Computed values

crystal; space group; system; experiment; method; static electronic refractive index (DFT+DMFT)
V₄Ta₂O₉; P-3c1; u: 3.9, double counting: following, bands: r2scan, kelvin: 600, wavelength: 633; -; r2SCAN+DMFT at 600 K with U = 3.9 eV and no U on the anions, paramagnetic, at long wavelengths; 2.46
VNi₁₃O₁₆; P4/mmm; double counting: following, bands: r2scan, kelvin: 600, wavelength: 633; -; r2SCAN+DMFT at 600 K with no U on the anions, paramagnetic, at long wavelengths; 2.54
Fe5Ti2WO12; P1; double counting: following, bands: pbesol, kelvin: 600, wavelength: 633; -; PBEsol+DMFT at 600 K with no U on the anions, paramagnetic, at long wavelengths; 2.38
MoBO3; R-3c; double counting: following, bands: r2scan, kelvin: 600, wavelength: 633; -; r2SCAN+DMFT at 600 K with no U on the anions, paramagnetic, at long wavelengths; 2.07
NbTiO₄; Pnc2; double counting: following, bands: r2scan, kelvin: 600, wavelength: 633; -; r2SCAN+DMFT at 600 K with no U on the anions, paramagnetic, at long wavelengths; 2.62
NbCrMnO₆; P4₂nm; double counting: following, bands: r2scan, kelvin: 600, wavelength: 633; -; r2SCAN+DMFT at 600 K with no U on the anions, paramagnetic, at long wavelengths; 2.56
beta-iron sesquioxide; -; -; Fe2O3 (hematite, R-3c): refractive index = 2.988; PBEsol+DMFT at 600 K with no U on the anions, paramagnetic, at long wavelengths; 1.92
V₄Nb₂O₉; P3c1; double counting: following, bands: r2scan, kelvin: 600, wavelength: 633; -; r2SCAN+DMFT at 600 K with no U on the anions, paramagnetic, at long wavelengths; 2.49
PdNiO₃; C2/m; -; -; r2SCAN+DMFT at 600 K with no U on the anions, paramagnetic, at long wavelengths; 3.00
WVCrO₆; P4₂nm; double counting: following, bands: r2scan, kelvin: 600, wavelength: 633; -; r2SCAN+DMFT at 600 K with no U on the anions, paramagnetic, at long wavelengths; 2.86
ZnFeO₅P; Cc; -; -; PBEsol+DMFT at 600 K with no U on the anions, paramagnetic, at long wavelengths; 1.81